Simulation summary

Compound & Symmetry & Method & Remark & Net moment [μB per atom] \\
\hline
BaCdBi2 & I4/mmm & r2SCAN+rVV10 & - & 0.00 \\
orthorhombic caesium cadmium triiodide & Cmmm, orthorhombic & DFT-HSE06 & - & 0.00 \\
monoclinic elemental iodine & C2/m, monoclinic & r2SCAN+D3 & - & 0.00 \\
cubic dirubidium molybdate & Fd-3m, cubic & DFT-r2SCAN & - & 0.00 \\
orthorhombic KCu$_2$NbS$_4$ & Ama2, orthorhombic & r2SCAN+rVV10 & - & 0.00 \\
LaTiNbO6 & C2 & DFT-r2SCAN & - & 0.00 \\
monoclinic LuSbO$_4$ & P2$_1$/c, monoclinic & DFT-PBE & - & 0.00 \\
orthorhombic CeIrGe & Pnma, orthorhombic & DFT-r2SCAN & - & 0.28 \\
cubic CsSiCl$_3$ & Pm-3m, cubic & r2SCAN+rVV10 & - & 0.00 \\
Ba8PdTe5O24 & P21/m & DFT-r2SCAN & the magnetic order is undecided & 0.00 \\
cubic ThOs$_2$Sn & Fm-3m, cubic & DFT-r2SCAN & - & 0.00 \\
hexagonal CsRe$_3$Te$_3$ & P6$_3$/m, hexagonal & r2SCAN+rVV10 & the magnetic order is undecided & 0.28 \\
Ba2N & R-3m & r2SCAN+rVV10 & - & 0.00 \\
tetragonal CrMnCo$_4$Si$_2$ & P4/mmm, tetragonal & DFT-PBE & - & 1.12 \\
orthorhombic ScNiSi$_3$ & Cmmm, orthorhombic & DFT-r2SCAN & - & 0.00 \\
tetragonal CaBeSiO$_4$ & I-4, tetragonal & DFT-PBE & - & 0.00 \\
TlC3F & P-3m1 & r2SCAN+rVV10 & - & 0.00 \\
orthorhombic Ce$_2$CoGe$_6$ & Amm2, orthorhombic & DFT-r2SCAN & the magnetic order is undecided & 0.02 \\
rhombohedral barium thorium oxide & R3c, rhombohedral & DFT-r2SCAN & - & 0.00 \\
AuSbTe & C2/c & r2SCAN+rVV10 & - & 0.00 \\
monoclinic Na$_2$MoF$_6$ & C2/m, monoclinic & r2SCAN+U & the magnetic order is undecided & 0.22 \\
hexagonal Zr$_2$FeOs$_3$ & P6$_3$/mmc, hexagonal & DFT-r2SCAN & - & 0.00 \\
orthorhombic cesium trichlorochromate(II) & C222$_1$, orthorhombic & r2SCAN+rVV10 & - & 0.00 \\
monoclinic AgAuPS$_3$ & C2, monoclinic & r2SCAN+D4 & - & 0.00 \\